First-principles data

* 4H-carborundum (space group P6_3mc, no. 186), boron at the carbon position paired with arsenic at the silicon position, 4H polytype, charge +1, spin 1/2, on the quasi-cubic site of C and the quasi-cubic site of Si, about C1 symmetry, nucleus: Si with 3 C at 1.87 to 1.90 Å and 1 B at 2.00 Å, 2.0 Å from the atom with the most spin: r2SCAN on HSE06 geometries (remark: probably depends on the cell's size; the isotropic part lacks core polarization) ²⁹Si isotropic hf coupling (Axx + Ayy + Azz)/3 -3.06 MHz, ²⁹Si anisotropic HFCC A_aniso (A∥ = A_iso + 2A_aniso) -12.3 MHz
* diamond cubic elemental silicon (space group Fd-3m, no. 227), substitutional tellurium dopant paired with a substitutional gold dopant, charge 0, spin 1/2, about Cs symmetry, nucleus: Si with 4 Si at 2.32 to 2.36 Å, 3.84 Å from the atom with the most spin, mean of 2 alike: PBEsol on HSE06 geometries (remark: the isotropic part lacks core polarization) ²⁹Si isotropic hf coupling (Axx + Ayy + Azz)/3 -20.1 MHz, ²⁹Si anisotropic HFCC A_aniso (A∥ = A_iso + 2A_aniso) -2.49 MHz